Simulation summary

compound, space group, method, result
Th2Se3S, P-62m, hybrid DFT (HSE06), calculated least direct gap 0.79 eV
CsNa2Sb, Fm-3m, r2SCAN+rVV10, formation energy -0.53 eV per atom
Mn2RhP2, P-4m2, DFT (r2SCAN), largest atomic moment 3.27 μB; magnetisation 0.00 T; size of the spin polarisation at Fermi level 0.0 %; lead of parallel spins over the best other order -9 meV per magnetic atom
PtSnS, Pmn21, DFT-PBE, volume 20.6 Å³ per atom